First-principles data

Cd2RbCsBr6 (Fm-3m) by PBE+D3(BJ) => electron effective mass 0.15 m0